First-principles data

the interface between a-Zr0.6Si0.4O2 and 4H-SiC was studied in r²SCAN with hybrid band edges (remark: a learned potential made the glass), where its valence band offset (barrier for holes) equals 2.57 eV.
Within r²SCAN with HSE06 band edges, CoZn on amorphous ZrO2 (remark: a learned potential made the glass; doubtful) is found to have a Schottky barrier to the valence band of 4.08 eV.
Within r²SCAN with HSE06 band edges, AlRe deposited on a-HfO2 (remark: a learned potential made the glass; doubtful) is found to have a Schottky barrier to the valence band of 4.46 eV.
the interface between a-BeO and 4H-SiC was studied in r²SCAN with hybrid band edges (remark: a learned potential made the glass), where its valence band offset (barrier for holes) equals 2.67 eV.
Cr3Hf on amorphous HfO2 was studied in r²SCAN with HSE06 band edges (remark: a learned potential made the glass; doubtful), where its Schottky barrier to the valence band equals 4.15 eV.
ScZr on amorphous HfO2 was studied in r²SCAN with HSE06 band edges (remark: a learned potential made the glass; doubtful), where its Schottky barrier to the valence band equals 4.47 eV.
amorphous Hf0.6Si0.4O2 on 4H-SiC was studied in r²SCAN with hybrid band edges (remark: a learned potential made the glass), where its valence band offset (barrier for holes) equals 2.46 eV.
V3Ti deposited on a-HfO2 was studied in r²SCAN with HSE06 band edges (remark: a learned potential made the glass; doubtful), where its Schottky barrier to the valence band equals 4.28 eV.
Within r²SCAN with HSE06 band edges, CaTi on amorphous ZrO2 (remark: a learned potential made the glass; doubtful) is found to have a Schottky barrier to the valence band of 4.35 eV.
Within r²SCAN+rVV10 with HSE06 band edges, ScAl3(111) on Bi2GeTe4(0001) (remark: this method failed a lab check: a barrier's change between two metals on one substrate) is found to have a Schottky barrier to the valence band of 0.805 eV.
Within r²SCAN with hybrid band edges, amorphous Hf0.7Sc0.3O1.85 on GaN (remark: a learned potential made the glass) is found to have a valence band offset (barrier for holes) of 1.11 eV.
NbTi deposited on a-SiO2 was studied in r²SCAN with HSE06 band edges (remark: a learned potential made the glass; doubtful), where its Schottky barrier to the valence band equals 5.30 eV.